Computed values

r2SCAN+rVV10 run on bare, unpassivated NiSi(010) (space group No. 62, Pnma setting, b shortest), surface Si atom (bonded to 4 Ni and Si, and to N of the adsorbate; 0.2 Å above the adsorbate-free surface's top heavy atom; one of 2 alike) beside intact adsorbed Zr(NEtMe)4, surface concentration Γ = 0.44 nm⁻² (remark: the thin slab distorts; the surface is metastable, as it has a lower form; partly dissociated, with a bond stretched by over 18%) finished: shortest bond length Si-Ni = 2.28 Å, longest bond length Si-Ni = 2.42 Å, bond length Si-Si = 2.51 Å, bond length Si-N (to the adsorbate) = 1.87 Å